Calculated properties

DFT-PBEsol gives the (11-20) facet of trigonal Mg2P2Sr (P-3m1) (t_film = 8.6 Å) a surface energy of 0.94 J/m2. DFT-HSE06 predicts that Ti2Pd2InBi (I-42d) has a calculated band gap of 0.66 eV. DFT-HSE06 gives the (11-20) surface of InGa2N2As (P3m1) (3.6 Å film) (remark: doubtful: it includes the strain energy of another functional's geometry) a surface energy of 0.41 J/m2. DFT-PBEsol gives the (110) surface of VRuCoGa (P4mm) (4.2 Å film) a surface energy of 2.03 J/m2. PET-OMAD-S (machine-learned potential) gives orthorhombic Au4CuPd3 (Cmmm) a volume of 15.3 Å³/atom. DFT-HSE06 gives the (010) facet of monoclinic ordered CdS0.75Te0.25 (Cm) (t_film = 10.6 Å) a surface energy of 0.26 J/m2. DFT-PBEsol gives the (010) facet of monoclinic BeTe2Zn (Cm) (t_film = 4.1 Å) an ionization energy of 5.48 eV. DFT-PBEsol predicts that monoclinic Cr2FeKO8 (C2/m) (remark: not the ground state) has a largest spin moment on one atom of 3.735 μB. rVV10 predicts that rock-salt strontium sulfide (Fm-3m) (remark: doubtful: it includes the strain energy of another functional's geometry) has an energy of formation of -2.34 eV/atom. In experiments on SrS (Fm-3m), the formation enthalpy is -472.4 kJ/mol (298 K). DFT-HSE06 predicts that a slab cut parallel to the (10-10) plane of AuPdSb2 (~15 Å thick, outermost Sb replaced by As) has a work function of 4.91 eV. sX-LDA gives rhombohedral Al6GaSb7 (R3m) a calculated widest gap near the Fermi level of 1.048 eV and a calculated gap between filled and empty levels of 1.048 eV. DFT-r2SCAN predicts that oxygen replacing nitrogen (site 3 of 3) in rhombohedral ordered Sc0.6Al0.4N (R-3m) (sublattice concentration 1/20) has a substitution energy of -2.63 eV.